{"formula": "Hf2GaSi", "sg": "Amm2", "xc": "r²SCAN", "r2SCAN resistivity of a square wire of width 8 nm at room temperature [uOhm cm]": 21.5}
{"formula": "In3SiO6", "sg": "R-3", "xc": "r²SCAN", "r2SCAN resistivity of a square wire of width 8 nm at room temperature [uOhm cm]": 111.5}
{"formula": "Hf3ZrN2", "sg": "Pm", "xc": "r²SCAN", "r2SCAN resistivity of a square wire of width 8 nm at room temperature [uOhm cm]": 26.1}
{"formula": "NbTcAl", "sg": "P4/nmm", "xc": "r²SCAN", "r2SCAN resistivity of a square wire of width 8 nm at room temperature [uOhm cm]": 25.8}
{"formula": "ZrTa2C3", "sg": "P-3m1", "xc": "r²SCAN", "r2SCAN resistivity of a square wire of width 8 nm at room temperature [uOhm cm]": 34.2}
{"formula": "TiVC2", "sg": "R-3m", "xc": "r²SCAN", "r2SCAN resistivity of a square wire of width 8 nm at room temperature [uOhm cm]": 38.9}
{"formula": "Sr2Pd2Zn15", "sg": "R-3m", "xc": "r²SCAN", "r2SCAN resistivity of a square wire of width 8 nm at room temperature [uOhm cm]": 30.9}
{"formula": "Mo3B4", "sg": "Immm", "xc": "r²SCAN", "r2SCAN resistivity of a square wire of width 8 nm at room temperature [uOhm cm]": 27.6}
{"formula": "LaAu2Al3", "sg": "P6/mmm", "xc": "r²SCAN", "r2SCAN resistivity of a square wire of width 8 nm at room temperature [uOhm cm]": 25.7}
{"formula": "SrRh2P2", "sg": "I4/mmm", "xc": "r²SCAN", "r2SCAN resistivity of a square wire of width 8 nm at room temperature [uOhm cm]": 45.3}
{"formula": "YPt2In", "sg": "P6_3/mmc", "xc": "r²SCAN", "r2SCAN resistivity of a square wire of width 8 nm at room temperature [uOhm cm]": 33.8}
{"formula": "LaMgCu", "sg": "P-62m", "xc": "r²SCAN", "r2SCAN resistivity of a square wire of width 8 nm at room temperature [uOhm cm]": 75.1}
{"formula": "Zr2Ta2C3", "sg": "R-3m", "xc": "r²SCAN", "r2SCAN resistivity of a square wire of width 8 nm at room temperature [uOhm cm]": 42.1}
{"formula": "Sc2IrGa", "sg": "Fm-3m", "xc": "r²SCAN", "r2SCAN resistivity of a square wire of width 8 nm at room temperature [uOhm cm]": 38.3}
{"formula": "Zr4BN", "sg": "I-4m2", "xc": "r²SCAN", "r2SCAN resistivity of a square wire of width 8 nm at room temperature [uOhm cm]": 61.4}
{"formula": "kotulskite (PdTe)", "sg": "P6_3/mmc", "xc": "r²SCAN", "r2SCAN resistivity of a square wire of width 8 nm at room temperature [uOhm cm]": 32.4}
{"formula": "Zr2TaC2", "sg": "C2/m", "xc": "r²SCAN", "r2SCAN resistivity of a square wire of width 8 nm at room temperature [uOhm cm]": 41.3}
{"formula": "Cu3TiSe4", "sg": "P-43m", "xc": "r²SCAN", "r2SCAN resistivity of a square wire of width 8 nm at room temperature [uOhm cm]": 166.8}
{"formula": "TaNb2B4", "sg": "Immm", "xc": "r²SCAN", "r2SCAN resistivity of a square wire of width 8 nm at room temperature [uOhm cm]": 19.0}
{"formula": "Sc5SbTe4", "sg": "R-3m", "xc": "r²SCAN", "r2SCAN resistivity of a square wire of width 8 nm at room temperature [uOhm cm]": 65.7}
{"formula": "Cu4Zn3Ga2", "sg": "P4/mmm", "xc": "r²SCAN", "r2SCAN resistivity of a square wire of width 8 nm at room temperature [uOhm cm]": 14.7}
{"formula": "Ca2Au6Ge3", "sg": "R-3c", "xc": "r²SCAN", "r2SCAN resistivity of a square wire of width 8 nm at room temperature [uOhm cm]": 86.3}
{"formula": "HoPt", "sg": "Cmcm", "xc": "r²SCAN", "r2SCAN resistivity of a square wire of width 8 nm at room temperature [uOhm cm]": 18.3}
{"formula": "K3In4Bi4", "sg": "C2/m", "xc": "r²SCAN", "r2SCAN resistivity of a square wire of width 8 nm at room temperature [uOhm cm]": 175.8}
{"formula": "La3In4Ge", "sg": "I4/mcm", "xc": "r²SCAN", "r2SCAN resistivity of a square wire of width 8 nm at room temperature [uOhm cm]": 199.5}
{"formula": "MgHf4N5", "sg": "C2/m", "xc": "r²SCAN", "r2SCAN resistivity of a square wire of width 8 nm at room temperature [uOhm cm]": 28.3}
{"formula": "CaTbPt6", "sg": "P4/mmm", "xc": "r²SCAN", "r2SCAN resistivity of a square wire of width 8 nm at room temperature [uOhm cm]": 26.6}
{"formula": "Sn2Se3", "sg": "P-3m1", "xc": "r²SCAN", "r2SCAN resistivity of a square wire of width 8 nm at room temperature [uOhm cm]": 140.2}
{"formula": "Sc4TaN5", "sg": "Immm", "xc": "r²SCAN", "r2SCAN resistivity of a square wire of width 8 nm at room temperature [uOhm cm]": 37.3}
{"formula": "Rh4ZnSi2", "sg": "I4/mmm", "xc": "r²SCAN", "r2SCAN resistivity of a square wire of width 8 nm at room temperature [uOhm cm]": 25.4}
{"formula": "Mg2Cu3Si", "sg": "P63/mmc", "xc": "r²SCAN", "r2SCAN resistivity of a square wire of width 8 nm at room temperature [uOhm cm]": 12.3}
{"formula": "Tb3ReB7", "sg": "Cmcm", "xc": "r²SCAN", "r2SCAN resistivity of a square wire of width 8 nm at room temperature [uOhm cm]": 148.9}